ZrTaIr2 in Pmma by r2SCAN => interband ε2 (0.5 eV) 58, interband ε2 (0.75 eV) 40, interband ε2 (1 eV) 30, interband ε2 (1.25 eV) 27, interband ε2 (1.5 eV) 23, interband ε2 (2 eV) 25
CaAu2In2 in P2_1/m by r2SCAN => interband ε2 (0.5 eV) 40, interband ε2 (0.75 eV) 50, interband ε2 (1 eV) 44, interband ε2 (1.25 eV) 43, interband ε2 (1.5 eV) 34, interband ε2 (2 eV) 23
SrCuP2 in Fmm2 by r2SCAN => interband ε2 (0.5 eV) 19, interband ε2 (0.75 eV) 15, interband ε2 (1 eV) 12, interband ε2 (1.25 eV) 9.7, interband ε2 (1.5 eV) 8.7, interband ε2 (2 eV) 6.9
Ba2Au2Zn15 in R-3m by r2SCAN => interband ε2 (3 eV) 11, interband ε2 (5 eV) 4.2
W2Mn3Co in R-3m by r2SCAN => interband ε2 (3 eV) 25, interband ε2 (5 eV) 13
HfPdAu6 in C2/m by r2SCAN => interband ε2 (0.5 eV) 68, interband ε2 (0.75 eV) 56, interband ε2 (1 eV) 30, interband ε2 (1.25 eV) 23, interband ε2 (1.5 eV) 22, interband ε2 (2 eV) 17
Ca6PtP2 in P-62m by r²SCAN+rVV10 => interband ε2 (3 eV) 6.6, interband ε2 (5 eV) 7.8
LaAu3Al2 in Cmmm by r2SCAN => interband ε2 (3 eV) 9.7, interband ε2 (5 eV) 8.0
Sr2Ag4SbAs3 in P-4m2 by r2SCAN => interband ε2 (3 eV) 10, interband ε2 (5 eV) 6.4
ThAl2 in Fd-3m by r2SCAN => interband ε2 (0.5 eV) 57, interband ε2 (0.75 eV) 47, interband ε2 (1 eV) 49, interband ε2 (1.25 eV) 52, interband ε2 (1.5 eV) 45, interband ε2 (2 eV) 31
ScTeSe in Cmcm by r²SCAN+rVV10 => interband ε2 (3 eV) 7.5, interband ε2 (5 eV) 7.7
ordered CaMg1.5Zn0.5 in P6_3/mmc by r2SCAN => interband ε2 (3 eV) 4.7, interband ε2 (5 eV) 2.7
Y2Pd2In in P4/mbm by r2SCAN => interband ε2 (0.5 eV) 81, interband ε2 (0.75 eV) 63, interband ε2 (1 eV) 33, interband ε2 (1.25 eV) 22, interband ε2 (1.5 eV) 15, interband ε2 (2 eV) 14
Ba3Pt2Zn4 in C2/m by r2SCAN => interband ε2 (3 eV) 7.1, interband ε2 (5 eV) 3.0
CaSnSb in P4/nmm by r²SCAN+rVV10 => interband ε2 (3 eV) 11, interband ε2 (5 eV) 7.4
La8Ge3AsTe4 in R-3m by r²SCAN+rVV10 => interband ε2 (0.5 eV) 0.44, interband ε2 (0.75 eV) 2.5, interband ε2 (1 eV) 7.3, interband ε2 (1.25 eV) 9.6, interband ε2 (1.5 eV) 9.8, interband ε2 (2 eV) 6.6